Computed values

r2SCAN on HSE06 geometries run on corundum (Al₂O₃), substitutional calcium on the aluminum site (Ca_{Al}), charge +1, spin 1, about C1 symmetry, nucleus: Al with 6 O at 1.85 to 1.97 Å, 1.87 Å from the atom with the most spin (remark: the isotropic part lacks core polarization) finished: isotropic ²⁷Al hyperfine coupling a = -5.79 MHz, axial ²⁷Al hyperfine coupling b (A∥ = a + 2b) = 0.31 MHz
r2SCAN on HSE06 geometries run on wurtzite AlN [P63mc], W on Al's site, charge +1, spin 1, about C3v symmetry, nucleus: Al with 4 N at 1.89 to 1.91 Å, 3.26 Å from the atom with the most spin, mean of 3 alike (remark: the isotropic part lacks core polarization) finished: isotropic ²⁷Al hyperfine coupling a = 10.2 MHz, axial ²⁷Al hyperfine coupling b (A∥ = a + 2b) = 0.99 MHz